Task: estimate the PET-OMat-S (machine-learned potential) result for Mg$_2$Cd$_2$TeSe$_3$ [R3m, rhombohedral].
Answer: bulk modulus B$_0$ 41 GPa